Bi3 Sb1 Ti4 Zr4 (Amm2, No. 38) by SOGGA (remark: doubtful: the cell and its end members may not have kept one structure) → E$_{mix}$ (ref. TiZrBi and TiZrSb, both I4/mmm) 2.982 meV/atom